Computed values

Calculations on F_N at an (a+c)-type threading mixed dislocation in hexagonal GaN (space group P6$_{3}$mc) (b = 1/3⟨11-23⟩, line direction [0001], slip plane (1-100), lowest-energy core found, one defect every 10.4 Å along the line) with r²SCAN yield a distance from F to its nearest atom (at the core, charge +2) of 1.94 Å, a Löwdin charge of F (at the core, charge +2) of -0.41 e, a distance of its best site from the core's centre (charge +2) of 3.6 Å and an excess Voronoi volume of its best site in the clean core (charge +2) of 12.2 %.